Calculated properties

[HSE06] ferroelectric orthorhombic hafnium oxide, H_i-N_O complex, charge -1, spin 1/2, on the O site with 3 Hf at a mean 2.10 Å, about C1 symmetry, nucleus: Hf with 6 O at 2.03 to 2.25 Å and 1 N at 2.17 Å, 3.53 Å from the atom with the most spin (remark: hardly checked against measurements for such a metal; this charge is never the stable one; the electron may be partly the host's own; the orbital term is left out, and may be large; the isotropic part lacks core polarization): principal ¹⁷⁷Hf hyperfine value (smallest in size) = 16.4 MHz, principal ¹⁷⁷Hf hyperfine value (middle in size) = 16.9 MHz, principal ¹⁷⁷Hf hyperfine value (largest in size) = 17.8 MHz